optB86b-vdW predicts that a freestanding sheet of monoclinic IrSnSe4 (space group C2/m) (2-layer) has a mean density of states in a window of roughly ±0.2 eV centred on EF of 0.649 states/eV per atom.
HSE06 hybrid DFT predicts that the (001) facet of monoclinic Lu5Ir2 (space group C2/c) (7.0 Å slab) has a calculated E_gap of 0.00 eV.
HSE06 hybrid DFT predicts that the (110) facet of tetragonal RuIrO4 (space group I4_1md) (11.2 Å slab) (remark: doubtful: it includes the strain energy of another functional's geometry) has a surface energy γ of 2.16 J/m2.
r²SCAN+rVV10 predicts that orthorhombic ordered Sn0.25Si0.25Ge0.5 (space group Amm2) has a calculated E_gap (HOMO-LUMO) of 0.189 eV.
DFT-LDA predicts that the (100) facet of tetragonal Zn2In3 (space group P4/mbm) (14.4 Å slab) has a mean density of states in a window of roughly ±0.2 eV centred on EF of 0.375 states/eV per atom.
HSE06 hybrid DFT predicts that the (110) facet of chalcopyrite Ga0.5Al0.5As (6.0 Å slab) has a surface energy γ of 0.80 J/m2.
DFT-LDA gives AuCu3-type YTl3 (space group Pm-3m) a mean density of states in a window of roughly ±0.2 eV centred on EF of 0.488 states/eV per atom and a ⟨vF⟩ of 6.782 10⁵ m/s.
vdW-DF2 predicts that the (11-20) facet of trigonal CsSrSbBr6 (space group P312) (15.2 Å slab) (remark: doubtful: the cells may differ in a second way, such as a distortion that only some of them made, so their differences needn't come from the stated change) has a calculated smallest direct gap of 2.723 eV.